First-principles data

| crystal | symmetry | case | functional | result |
|---|---|---|---|---|
| CoMn₃MoN₅ | Pnma, #62 | - | r2SCAN meta-GGA | shear modulus G 118 GPa; Young's modulus 302 GPa |
| HfSb2S5 | R-3m | - | r2SCAN+rVV10 | crystallographic density Dx 5.10 g/cm^3; energy relative to competing phases 72 meV/atom; cohesive energy 4.26 eV per atom |
| CdTe₂Zn | Pna2₁, #33 | - | r2SCAN+rVV10 | crystallographic density Dx 5.76 g/cm^3; energy relative to competing phases 7 meV/atom; cohesive energy 2.52 eV per atom |
| BaNaPd | Pnma, #62 | - | r2SCAN meta-GGA | atomic volume 29.6 A^3/atom |
| ZnGaIO6 | P321 | - | r2SCAN+rVV10 | crystallographic density Dx 6.29 g/cm^3; energy relative to competing phases 34 meV/atom; cohesive energy 3.73 eV per atom |
| HgPt₄Sn₇ | P4̄3m, #215 | - | r2SCAN meta-GGA | atomic volume 22.5 A^3/atom |
| NbB3O7 | Cmm2 | - | r2SCAN meta-GGA | formation energy per atom -2.54 eV per atom |
| Bi₄Pd₃ | C2/m, #12 | - | r2SCAN meta-GGA | B0 85 GPa |
| Ag₄AuIn₄Li₅O₂₀Sc₆ | C2/m, #12 | - | r2SCAN meta-GGA | atomic volume 12.3 A^3/atom |
| Al₃Ga₅GeO₁₄ | C2/m, #12 | - | r2SCAN meta-GGA | formation energy per atom -2.45 eV per atom |
| Ba₄Bi₄Ti | P4̄3n, #218 | - | r2SCAN+rVV10 | shear modulus G 15 GPa; Young's modulus 39 GPa |
| zinc silicon arsenide | P4̄m2, #115 | - | r2SCAN meta-GGA | atomic volume 21.4 A^3/atom |
| W4C3O2 | R-3m | (11-20) surface | r2SCAN meta-GGA | E_surf 3.58 J/m^2 |
| CoNi₃Pt₂ | C2/m, #12 | - | r2SCAN meta-GGA | net magnetization 0.83 μ_B/atom |
| Ir₂La₂O (110) | Fd3̄m, #227 | - | r2SCAN meta-GGA | E_surf 1.17 J/m^2 |
| Ge₃Hf₅ | P6₃/mcm, #193 | - | r2SCAN meta-GGA | atomic volume 18.9 A^3/atom |